DFT results

formula  functional  remark  point-defect segregation energy from bulk RhAl (negative if exothermic) [eV]
interstitial O transport along the Σ3 (111)[1-10] symmetric tilt grain boundary of CsCl-prototype RhAl  r²SCAN  not checked against measurements  -1.14